{"compound": "hexagonal In1 Te1", "space_group": "P6_3/mmc", "method": "LDA", "average DOS within approximately ±0.4 eV of the Fermi level [states/eV per atom]": 0.331}
{"compound": "monoclinic ordered ZnSi0.5Ge0.5P2", "space_group": "Pm", "system": "1 + 1 superlattice", "method": "PBEsol", "average DOS within approximately ±0.4 eV of the Fermi level [states/eV per atom]": 0.150}